First-principles data

compound  method  remark  result  lab value
Pt(111)/tetragonal zirconia-type HfO<sub>2</sub>(101)  r²SCAN+rVV10 with HSE06 band edges  -  electron barrier 3.25 eV  Pt on HfO2: Schottky barrier for electrons = 3.3 eV (film, from band gap minus valence band offset, XPS)
PtSeS/SnSb<sub>2</sub>Te<sub>4</sub> heterobilayer  HSE06 with r²SCAN's spin-orbit shift  -  theoretical lower sheet's gap 0.585 eV; theoretical upper sheet's gap 2.11 eV  -
fcc Al(111)/α-BaCu<sub>2</sub>S<sub>2</sub>(001) interface, fit 2  r²SCAN+rVV10  this method failed a lab check: work of separation  work of separation 1.63 J/m²  -
P4/nmm LaCuOSe(102) on Fd-3m Ge(100)  r²SCAN+rVV10 with HSE06 band edges  -  valence offset (film less substrate) -0.684 eV; conduction offset (film less substrate) 1.27 eV  -
orthorhombic InPO<sub>4</sub>(112) covered by fcc Ag(110), fit 2  r²SCAN+rVV10 with HSE06 band edges  this method failed a lab check: a barrier's change between two metals on one substrate  electron barrier 1.16 eV; hole barrier 3.37 eV  -
rock-salt NiO(100) covered by hexagonal PtSn(10-11)  r²SCAN+rVV10 with HSE06 band edges  this method failed a lab check: a barrier's change between two metals on one substrate  electron barrier 2.76 eV; hole barrier 1.87 eV  -
tetragonal Na<sub>2</sub>HgO<sub>2</sub>(001)/cubic Sc<sub>4</sub>C<sub>3</sub>(100) interface  r²SCAN+rVV10  -  work of separation 1.56 J/m²; shortest distance across 1.80 Å; interface dipole 0.0996 eV  -
tetragonal Cu<sub>2</sub>CdSnS<sub>4</sub>(001) covered by tetragonal YSi<sub>2</sub>(001)  r²SCAN+rVV10 with HSE06 band edges  this method failed a lab check: a barrier's change between two metals on one substrate  electron barrier 0.105 eV; hole barrier 0.965 eV  -
monoclinic As<sub>2</sub>Te<sub>3</sub>(001)/cubic AlP(100) junction  r²SCAN+rVV10 with HSE06 band edges  -  valence offset (film less substrate) 1.02 eV; conduction offset (film less substrate) -0.581 eV  -
rhombohedral PdCoO<sub>2</sub>(0001)/orthorhombic PbBi<sub>2</sub>S<sub>4</sub>(001) interface, fit 2  r²SCAN+rVV10  -  shortest distance across 2.23 Å; interface dipole 0.0577 eV  -
tetragonal Pb<sub>2</sub>ZrTiO<sub>6</sub>(110) [perovskite (100)]/cubic Ge(100) junction  r²SCAN+rVV10 with HSE06 band edges  -  valence offset (film less substrate) -2.81 eV  -
α-Li<sub>3</sub>N(10-10)/rhombohedral Al<sub>2</sub>O<sub>3</sub>(11-23) junction  r²SCAN+rVV10 with HSE06 band edges  -  valence offset (film less substrate) 3.61 eV; conduction offset (film less substrate) -2.58 eV  -